With DFT-r2SCAN, we obtain for a neutral Cu-on-In antisite in Pd9CuIn2 (P4/mmm) (24-atom cell) a mean outward shift of the defect site's first shell of neighbours of -0.038 Å and a largest shift of a host atom of 0.060 Å.